Calculated properties

Mn2Co5SiB2 (P4/mbm) | DFT (r2SCAN) | ⟨q_Bader⟩(Mn) 0.82 e | ⟨q_Bader⟩(Co) -0.24 e | ⟨q_Bader⟩(Si) 0.38 e | ⟨q_Bader⟩(B) -0.41 e
Cs2PbCu2Cl6 (C2/m) | r2SCAN+rVV10 | ⟨q_Bader⟩(Cs) 0.88 e | ⟨q_Bader⟩(Pb) 1.30 e | ⟨q_Bader⟩(Cu) 0.60 e | ⟨q_Bader⟩(Cl) -0.71 e